CH₂OH(ads) → HCHO(ads) + H(ads) on Al/Cu-terminated η2-CuAl(001) in the b < c < a axis setting / r2SCAN+rVV10//rev-vdW-DF2 (remark: not checked against measurements) / ΔE of reaction with adsorbates at infinite separation: -0.23 eV
surface reaction SiH₄* → SiH₃* + H* over CoSi(100) (Co/Si termination) at a Me-amd coverage of 3.2 per nm², 1.56 nm² cell, Me-amd: N,N'-dimethylacetamidinate / rev-vdW-DF2 (remark: not checked against measurements; it may split as it lands; the layer rearranges into a lower form than its reference; the layer has a lower arrangement that the search missed) / ΔE of reaction with adsorbates at infinite separation: -0.27 eV
clean (2×2)-reconstructed InN(0001) with indium adatoms, reaction N2H4(g) → N2H3* + H* (dissociative adsorption; N2H3 goes to the In rest atom and H to the In adatom) at an adatom and the nearest rest atom (bare In and bare In), surface cell area 1.30 nm² / r2SCAN+rVV10 (remark: not checked against measurements; its electronic state is in doubt) / reaction energy relative to the separated reactants: -1.19 eV
slab of Ge(111) whose top-layer atoms are each capped with one H, etch step (*Ge)SiHF2 → *GeF + SiHF(g) (SiHF leaving), 1.25 nm² supercell / r2SCAN+rVV10 (remark: this method missed its lab check on desorption) / ΔE_rxn (to separated products): 3.69 eV
reaction of adsorbed NH₃ with adsorbed I to give adsorbed NH₂ and adsorbed HI on Mo(321) pre-covered with 6.3 I atoms per nm², 1.11 nm² surface supercell / rev-vdW-DF2 (remark: not checked against measurements; an adsorbed state may be short-lived) / ΔE of reaction with adsorbates at infinite separation: 1.16 eV
reaction Rh(EtCp)(chd)* + O* → Rh(chd)* + cyclo[C(CH2CH3)CH(O)CHCHCH]* on Rh(100), chd: 1,3-cyclohexadiene / rev-vdW-DF2 (remark: this method puts whole depositions too far uphill) / ΔE of reaction with adsorbates at infinite separation: -2.10 eV
decomposition of surface-bound CH₃N(CH₂)NH to surface-bound CH₃N(CH)NH and hydrogen adatom on Pt(111) / r2SCAN+rVV10//rev-vdW-DF2 (remark: not checked against measurements) / ΔE of reaction with adsorbates at infinite separation: -0.04 eV
the reaction Ti(CH3)2Cp2* + H* → Ti(CH3)2(Cp)* + CpH* on Si/Ti-terminated C54-TiSi2(131) (axes a < b < c) / RPBE//rev-vdW-DF2 (remark: this method puts whole depositions too far uphill) / ΔE of reaction with adsorbates at infinite separation: -0.69 eV
reaction HCl* → Cl* + H* on Si-terminated Mo₃Si(110) precovered with 8.9 C per nm², 1.35 nm² surface supercell / rev-vdW-DF2 (remark: not checked against measurements; the surface itself rearranges; may include a further rebuilding of the surface) / ΔE of reaction with adsorbates at infinite separation: -1.70 eV
splitting of CH₂C(CH₂)NCHCHN* into CH₂C(CH₂)N* and CHCHN* on the NiAl(100) surface with aluminum as the outermost layer / RPBE//rev-vdW-DF2 (remark: not checked against measurements) / ΔE of reaction with adsorbates at infinite separation: -1.61 eV
reaction Co(acac)3* → Co(acac)2* + acac* on Co/Si-terminated CoSi2(110), acac: acetylacetonate / rev-vdW-DF2 (remark: this method puts whole depositions too far uphill) / ΔE of reaction with adsorbates at infinite separation: -2.16 eV
the reaction Hf(cyclo[CCHCHCHCH])CpCl2* → HfCpCl2* + cyclo[CCHCHCHCH]* on Hf/N-terminated HfN(100) / optB88-vdW//rev-vdW-DF2 (remark: this method puts whole depositions too far uphill) / ΔE of reaction with adsorbates at infinite separation: 0.55 eV
α-cristobalite SiO₂(101) surface with 4.9 single silanols/nm², etch step (*O)2TiF2 + HF(g) + H2O(g) → (*O)TiF3 + *OH + H2O(g) (HF breaking the Ti-O back bond, with H2O as the proton's relay; once the site has reacted with 1 HF; Ti in place of the reacting Si atom; the site also has a dative bond to *OH), 1.63 nm² supercell / RPBE//r2SCAN+rVV10 (remark: not checked against measurements; the path runs on past a lower adduct) / ΔE_rxn with reactants and products at infinite separation: -0.12 eV / final-state energy relative to the separated reactants (products still adsorbed): -0.35 eV / desorption energy E_des of the volatile product: 0.23 eV
otherwise clean AlAs(110), reaction C2H5* + H* → C2H6(g) (recombinative desorption) at two bonded surface atoms (Al-C2H5 and As-H), 1.36 nm² cell / r2SCAN+rVV10 (remark: not checked against measurements) / ΔE_rxn (separated products): 0.02 eV / reaction energy to the adsorbed products, before desorption: -0.29 eV / energy of desorption of the gaseous product: 0.31 eV
AlBrCl₂* → AlBrCl* + Cl* on the Al-terminated D0₂₃ ZrAl₃(110) surface / rev-vdW-DF2 (remark: this method puts whole depositions too far uphill) / ΔE of reaction with adsorbates at infinite separation: -0.05 eV
reaction CO2* → CO* + O* on Ni-terminated δ-Ni2Si(100) (axes b < a < c) precovered with 5.7 CO per nm², 1.05 nm² surface supercell / optB88-vdW//rev-vdW-DF2 (remark: not checked against measurements) / ΔE of reaction with adsorbates at infinite separation: -0.70 eV